Calculated properties

| Crystal | Space group | Case | Functional | Result |
|---|---|---|---|---|
| BaMnWO6 | P312 | -1% uniaxial strain along [11-20] | PBEsol | V/N 14 Å³ per atom |
| tribarium silicate | I4/mcm | - | HSE06 | computed band gap E_g 5.0 eV |
| Al₅CoRu₄ | P4/mmm | - | r²SCAN | length of lattice vector a 2.960 angstrom; length of lattice vector c 14.74 angstrom; crystallographic density D_x 7.692 g/cm3; average nearest-neighbor distance 2.553 angstrom |
| AgAlHgTe₃ | Cm | - | PET-OMat-S+D3(BJ) (machine-learned potential) | K_0 45 GPa |